DFT results

formula & symmetry & system & functional & remark & result \\
\hline
C penetration into C49-TiSi$_2$ through its Si-terminated (021) surface & - & axes a < c < b, 1.2 C atoms/nm², from its most stable site on the surface to that up to 2.37 Å deep & r2SCAN+rVV10 + harmonic transition-state theory on rescaled rev-vdW-DF2 geometries and vibrations & not checked against measurements; the real surface would probably be partly covered by its own adatoms & log₁₀[k(200 °C)/s⁻¹] -5.9; log₁₀[k(300 °C)/s⁻¹] -2.6; log₁₀[k(400 °C)/s⁻¹] -0.3 \\
the gas-phase abstraction MoHCp(CO)3 + Cl → MoCp(CO)3 + HCl & - & - & transition-state theory with Eckart tunneling on ωB97M-V//ωB97X-D3(BJ) & not checked against measurements; in ωB97M-V at 300 °C it's limited by collisions, so only an upper bound; overstated, as the saddle lies below the reactants & log10 rate constant (cm3 molecule-1 s-1, 100 °C, high-P limit) -9.4; log10 rate constant (cm3 molecule-1 s-1, 200 °C, high-P limit) -9.4; log10 rate constant (cm3 molecule-1 s-1, 300 °C, high-P limit) -9.3; log10 rate constant (cm3 molecule-1 s-1, 400 °C, high-P limit) -9.3 \\
H$_2$ adsorbed on Mo(321) in the presence of 1.8 preadsorbed ethylbenzene molecules per nm² & - & 1.67 nm² cell, PhEt: ethylbenzene & r2SCAN+rVV10//rev-vdW-DF2 & the same calculation in rev-vdW-DF2 missed its lab check on clean surfaces; it may split as it lands; the clean surface's cell may differ in width & change in adsorption energy relative to the clean surface (positive = weaker binding) 0.15 eV \\
θ-Al2O3 & C2/m & Mg on Al's site next to Mg on Al's site, in its lowest form at each charge & hybrid DFT (HSE06) & not checked against measurements & relaxation volume for q = +1, E$_F$ at the VBM 13.8 Å^3; relaxation volume ΔV$_{rel}$ of the +1 charge state, Fermi energy at the conduction band edge 21.0 Å^3 \\
4H-SiC & P63mc & Al on Si's site next to Al on Si's site, on the quasi-cubic site of Si and the quasi-cubic site of Si, net spin 2 μB at charge 0 and 1 μB at charge -1, in a metastable form at charge -1 & DD-r2SCAN & the spin is unsure & acceptor ionization energy (-/0) 0.25 eV; (-/0) level's depth below the conduction band minimum 3.25 eV \\
interstitial H in amorphous In-Al-Zn oxide (In:Al:Zn = 3:1:2) & - & 154-atom sample no. 6, Fermi level at the conduction band minimum, against ½H2 & hybrid DFT (HSE06) & a learned potential made the glass; not checked against measurements; includes a lasting rearrangement of the glass & formation energy E$_f$ at the most favorable site for OH with two neighboring trapped electrons at charge -1 -0.02 eV \\
HfO$_2$ on Al$_2$O$_3$ (both amorphous) & - & Hf atom (bonded to 8 O at 2.06 to 2.54 Å; 2.7 Å from the defect's centre; 3.0 Å into the amorphous HfO2 from the interface) at interstitial H (charge +1; 1.9 Å into the amorphous HfO2 from the interface) in a stack & r2SCAN ΔSCF on HSE06 geometries & atoms' shifts narrowly missed their lab check; one small model of the interface; includes a wider rearrangement of the stack; the frozen core made Hf's shifts 21% too large in test molecules & Hf 4f chemical shift from the average binding energy in the bulk-like region of the amorphous HfO$_2$ in the absence of the defect 0.43 eV \\
clean Nb(110) & - & ordered monolayer of the thiol C10H5F17S (R-SH → RS* + ½ H2, R = 1H,1H,2H,2H-perfluorodecyl), areal density 3.26 nm⁻², 1-molecule supercell & optB88-vdW on rev-vdW-DF2 geometries & this kind of calculation missed its lab check; such changes were mostly too negative; noisy by about 0.05 eV & work-function modification Δϕ due to the coating 0.14 eV \\
NO adsorbed on hydroxylated monoclinic HfO2(-111), with 2.3 terminal OH, 2.3 bridging OH and 2.3 H2O per nm² & - & coverage 0.76 per nm², intact & r2SCAN+rVV10 & - & deformation energy of the surface 0.05 eV; molecular deformation energy on adsorption 0.00 eV; interaction energy of adsorbate and substrate frozen in their adsorbed geometries -0.60 eV; nonlocal vdW term of the adsorption energy -0.16 eV; ΔZPE of adsorption 0.04 eV; highest harmonic wavenumber of the adsorbate 1927 cm^-1 \\
(0001)-oriented β-Si$_3$N$_4$ with 6.0 NH$_2$ and 6.0 NH surface species per nm² & - & band of the wag of NH2 bonded to Hf and Si (mixed with the twist of NH2 bonded to Hf and Si; the higher in wavenumber of 2 such; one mode per cell) at the reacting site before the step N-H* + N-Hf(NH2)3* → (N)2Hf(NH2)2* + NH3 (earlier: HfCl4 binds at N-H and loses Cl as HCl, then NH3 replaces the grafted group's Cl with NH2, releasing HCl (three times)), A$_{cell}$ = 1.5 nm² & r2SCAN+rVV10 & - & weight of the assigned motion in the band 50 % \\
uncoated rutile-phase TiO$_2$(110) & - & ordered monolayer of the phosphonic acid C12H24F3O3P (R-PO(OH)2 → RPO3H* + H*, R = 12,12,12-trifluorododecyl, H* on a surface anion), areal density 2.61 nm⁻², 1-molecule supercell & BEEF-vdW on rev-vdW-DF2 geometries & not checked against measurements; sensitive to the slab's thickness & reaction energy per molecule relative to the uncoated surface and gas-phase molecules (negative = favorable) -2.80 eV \\
gas-phase ligand exchange Ta((CH3)3CN)(N(CH3)2)3 + BCl3 → Ta((CH3)3CN)(N(CH3)2)2Cl + BCl2N(CH3)2 & - & - & ωB97M-V//ωB97X-D3(BJ) & - & Eckart-barrier tunneling enhancement factor at the highest saddle point at 100 °C 1; Eckart-barrier tunneling enhancement factor at the highest saddle point at 200 °C 1; Eckart-barrier tunneling enhancement factor at the highest saddle point at 300 °C 1; Eckart-barrier tunneling enhancement factor at the highest saddle point at 400 °C 1 \\